- diffusion of the Al vacancy along the Σ5 (210)[001] symmetric tilt grain boundary in CsCl-type RuAl: RPBE (remark: not checked against measurements; not relaxed in its magnetic state) segregation energy from the same defect in bulk RuAl (negative if bound) -1.03 eV